First-principles data

- a-InGaZnO4 (cooling rate 3 K/ps), Ga atom (bonded to 4 O; 2.91 Å from the defect) at an O vacancy holding two H (charge 0; as two H on metals; the missing O was bonded to 2 In and 1 Ga; nearest metals Ga at 1.9 Å, In at 2.0 Å, In at 2.5 Å, Zn at 3.1 Å and Ga at 3.4 Å): r2SCAN (remark: not checked against measurements; a learned potential made the glass; with the core hole its sign may differ) initial-state chemical shift of the Ga 1s binding energy from its mean in the defect-free film -0.21 eV, defect-induced initial-state shift in the Ga 1s binding energy of the same atom 0.03 eV
- scission of surface-bound CH2C into surface-bound CH2 and a carbon adatom on the Si termination of NiSi2(111): rev-vdW-DF2 (remark: not checked against measurements) reaction energy for separately adsorbed reactants and products 1.46 eV